Calculated properties

With DD-PBE0 on HSE06 geometries, we obtain for a pair made of Hf at the Al position and Si at the Al position in 2H-AlN (charge -1, spin 1/2, about Cs symmetry, nucleus: Si with 3 N at 1.85 to 1.87 Å and 1 Hf at 2.58 Å, part of the defect, 2.58 Å from the atom with the most spin) (remark: the isotropic part lacks core polarization) a ²⁹Si a_iso of 125 MHz and a b(²⁹Si) (A∥ = a + 2b) of -10.8 MHz.
With DD-RSH-CAM, we obtain for As at the O position in monoclinic ZrO2 in P2_1/c, monoclinic (substitutional on Wyckoff letter e (multiplicity 4), CN(Zr) = 3, CN(O) = 1, overall mean neighbour distance 2.21 Å) (remark: this method missed its lab check) a maximum stable charge state of 7 e.
Calculations on gaseous Fe(CO)4(N2) (name: tetracarbonyl(dinitrogen)iron) with PBE0-D3(BJ)//ωB97X-D3(BJ) (remark: not checked against measurements; the double hybrid and the other functionals disagree) yield a first vertical ionization energy of 8.15 eV, an adiabatic IP of 7.30 eV, an EA (vertical) of 0.45 eV and an adiabatic electron affinity (anion is a weakly bound complex of fragments) of 1.78 eV.
Calculations on a free-standing 1.78 nm thick (111) film of OsSi in Pm-3m (21 atomic layers, both faces Si-terminated, 300 K, current along [1-21]) with PBEsol on rescaled r²SCAN geometries (remark: not checked against measurements) yield a ballistic electrical conductance per unit width with a rigid -0.2 eV shift of the Fermi level of 13.3 G₀/nm, a ballistic electrical conductance per unit width with a rigid -0.1 eV shift of the Fermi level of 12.9 G₀/nm, a ballistic electrical conductance per unit width with a rigid +0.1 eV shift of the Fermi level of 9.42 G₀/nm and a ballistic electrical conductance per unit width with a rigid +0.2 eV shift of the Fermi level of 8.63 G₀/nm.
Calculations on a freestanding (0001)-oriented film of wurtzite GaN (P63mc, 6 cation layers thick) (2×2 slab, 1 × (N³⁻ adsorbed on the +P side, N³⁻ vacancy on the −P side) per 35 Å²) with r²SCAN+rVV10 (remark: not checked against measurements) yield a deviation of the cation interplanar spacing d_1,2 from its bulk value (planes indexed from the surface with positive polarization charge) of 0.6 %, a deviation of the cation interplanar spacing d_2,3 from its bulk value (planes indexed from the surface with positive polarization charge) of 0.0 %, a deviation of the cation interplanar spacing d_3,4 from its bulk value (planes indexed from the surface with positive polarization charge) of -0.1 %, a deviation of the cation interplanar spacing d_4,5 from its bulk value (planes indexed from the surface with positive polarization charge) of -0.1 % and a deviation of the cation interplanar spacing d_5,6 from its bulk value (planes indexed from the surface with positive polarization charge) of -0.1 %.
Calculations on an O atom (bonded to 2 Hf at 1.95 to 2.01 Å with an angle of 166°; 3.6 Å from the defect's centre; 2.5 Å into the amorphous HfO2 from the interface) at a Ge dangling bond (backed by two Ge and one O) with added Cl (charge 0; 0.1 Å into the amorphous HfO2 from the interface) in a stack of HfO2/Ge(001) with HSE06 ΔSCF (remark: atoms' shifts narrowly missed their lab check; one small model of the interface) yield an E_B − ⟨E_B⟩ for O 1s (average taken inside the amorphous HfO2 without the defect) of -1.16 eV.
With RPBE, we obtain for hexagonal HfB2 in P6/mmm, hexagonal (AlB2-type, uniaxial tension along [10-10], other stress components relaxed) a true tensile stress at 11.2% strain of 32.7 GPa, a true tensile stress at 12.5% strain of 32.4 GPa and a true tensile stress at 15% strain of 31.1 GPa.
With r²SCAN+rVV10, we obtain for Hf0.5Zr0.5O2, tetragonal, S.G. P42/nmc, cation sites 3.12% Ga and 3.12% P (fully relaxed Hf15Zr15GaPO64 supercell, one special quasi-random structure) (remark: not checked against measurements) a shortest edge length of the pseudo-cubic unit cell of 5.056 Å, an intermediate axis length of the pseudocubic unit cell of 5.062 Å and a max(a_pc, b_pc, c_pc) of 5.190 Å.